PBEsol on rescaled r2SCAN geometries run on one oxygen atom introduced into the amorphous Ni50Ta50 structure, single-cell result, rate-determining transition state of the easiest path percolating through the periodic cell, local environment Ni 1.94, Ta 1.98, Ta 2.00 Å, without zero-point energy (remark: not checked against measurements; for H in metallic glasses such barriers are mostly above the measured ones; a learned potential made the glass) finished: activation energy of permeation (per atom, from triplet O2 gas) = -1.93 eV, activation energy of diffusion = 1.83 eV
PBEsol on rescaled r2SCAN geometries run on one helium atom introduced into the amorphous TaN structure, in one cell, at the highest saddle of the easiest endless path, with nearby atoms N 1.92, Ta 1.93, N 1.94, Ta 2.02, Ta 2.05, N 2.13 Å away, without zero-point energy (remark: not checked against measurements; the chain of hops may not join up in DFT; for H in metallic glasses such barriers are mostly above the measured ones; a learned potential made the glass) finished: activation energy of permeation (per atom, from He gas) = 4.29 eV, activation energy of diffusion = 3.74 eV
r2SCAN meta-GGA run on an extra B atom in amorphous Ti35Al15N50, in one cell, at the highest saddle of the easiest endless path, with nearby atoms N 1.37, Ti 2.00, Ti 2.06, Ti 2.18, Ti 2.40 Å away, without zero-point energy (remark: not checked against measurements; for H in metallic glasses such barriers are mostly above the measured ones; a learned potential made the glass) finished: activation energy of permeation (per atom, from α-rhombohedral B) = 3.00 eV
r2SCAN meta-GGA run on one carbon atom introduced into the amorphous W36Si14N50 structure, mean of the supercells, without zero-point correction (remark: not checked against measurements; a cell of the glass isn't fully settled; the settled glass's own saddles weren't calculated, which makes the barrier unsure; the glass itself settled at a saddle, which makes this unsure; leaves out a cell with no converged saddle; for H in metallic glasses such barriers are mostly above the measured ones; a learned potential made the glass) finished: activation energy of permeation (per atom, from diamond) = 3.33 eV
PBEsol on rescaled r2SCAN geometries run on one chlorine atom introduced into the amorphous Ru72B28 structure, in one cell, at the highest saddle of the easiest endless path, with nearby atoms B 1.82, Ru 2.24, Ru 2.25, Ru 2.30, Ru 2.51, Ru 2.76, Ru 2.79, Ru 2.87 Å away, without zero-point energy (remark: not checked against measurements; for H in metallic glasses such barriers are mostly above the measured ones; a learned potential made the glass) finished: activation energy of permeation (per atom, from Cl2 gas) = 4.07 eV
PBEsol on rescaled r2SCAN geometries run on one oxygen atom introduced into the amorphous Zr41Si11N48 structure, single periodic cell, highest barrier point of the easiest cell-spanning diffusion path, surrounded by Zr at 2.04 Å, Zr at 2.06 Å, Si at 2.36 Å, static energies without ZPE (remark: not checked against measurements; for H in metallic glasses such barriers are mostly above the measured ones; a learned potential made the glass) finished: activation energy of permeation (per atom, from triplet O2 gas) = -2.46 eV
r2SCAN meta-GGA run on one carbon atom introduced into the amorphous Ru72B28 structure, in one cell, at the highest saddle of the easiest endless path, with nearby atoms Ru 1.92, Ru 1.96, Ru 2.01, Ru 2.03, Ru 2.05 Å away, without zero-point energy (remark: not checked against measurements; for H in metallic glasses such barriers are mostly above the measured ones; a learned potential made the glass) finished: activation energy of permeation (per atom, from diamond) = 2.09 eV
PBEsol on rescaled r2SCAN geometries run on one hydrogen atom introduced into the amorphous W2C structure, single supercell, highest TS on the easiest percolation path, d(W) = 1.76, 1.78, 2.08 Å, w/o ZPE (remark: not checked against measurements; for H in metallic glasses such barriers are mostly above the measured ones; a learned potential made the glass) finished: activation energy of permeation (per atom, from H2 gas) = 0.65 eV, activation energy of diffusion = 0.83 eV
r2SCAN meta-GGA run on one hydrogen atom introduced into the amorphous Ta50Si20N30 structure, mean of the supercells, without zero-point correction (remark: not checked against measurements; for H in metallic glasses such barriers are mostly above the measured ones; a learned potential made the glass) finished: activation energy of permeation (per atom, from H2 gas) = 0.92 eV, activation energy of diffusion = 1.11 eV
PBEsol on rescaled r2SCAN geometries run on an extra Br atom in amorphous Ru50Ta50, in one cell, at the highest saddle of the easiest endless path, with nearby atoms Ru 2.36, Ru 2.42, Ta 2.54, Ta 2.54, Ta 2.61, Ta 2.64 Å away, without zero-point energy (remark: not checked against measurements; for H in metallic glasses such barriers are mostly above the measured ones; a learned potential made the glass) finished: activation energy of permeation (per atom, from Br2 gas) = 4.00 eV
r2SCAN meta-GGA run on one fluorine atom introduced into the amorphous Ta50Si20N30 structure, mean of the supercells, without zero-point correction (remark: not checked against measurements; for H in metallic glasses such barriers are mostly above the measured ones; a learned potential made the glass) finished: activation energy of permeation (per atom, from F2 gas) = -0.92 eV
RPBE on rescaled r2SCAN geometries run on one carbon atom introduced into the amorphous Ta50N32O18 structure, mean of the supercells, without zero-point correction (remark: not checked against measurements; a cell of the glass isn't fully settled; the settled glass's own saddles weren't calculated, which makes the barrier unsure; leaves out a cell with no converged saddle; for H in metallic glasses such barriers are mostly above the measured ones; a learned potential made the glass) finished: activation energy of permeation (per atom, from diamond) = 2.28 eV